gaseous Rh(Me-amd)(C2H4)2, name: (N,N'-dimethylacetamidinato)bis(ethylene)rhodium by ωB97X-D3(BJ) → net atomic charge of rhodium in the Hirshfeld scheme 0.35 e, Hirshfeld charge on the N,N'-dimethylacetamidinato ligand -0.16 e, Hirshfeld charge on each ethylene ligand -0.09 e
gaseous RhCp, name: (cyclopentadienyl)rhodium by ωB97X-D3(BJ) → net atomic charge of rhodium in the Hirshfeld scheme 0.29 e, net Hirshfeld charge on the C₅H₅ ligand -0.29 e, integrated spin density on the Rh atom (Hirshfeld partitioning) 1.58, Cp spin population (Hirshfeld) 0.42